| compound | space group | system | method | V/N [Å³ per atom] |
|---|---|---|---|---|
| BaSrRu2O6 | Imm2 | - | PBE | 13 |
| A15 triniobium aluminide | Pm-3n, No. 223 | (110) plane strained biaxially by +0.5% | PBEsol | 17 |
| monoclinic Sn2GeSi5 | Cm, No. 8 | - | PBE | 24 |
| trigonal InAl2P2Sb | P3m1, No. 156 | - | PBE | 26 |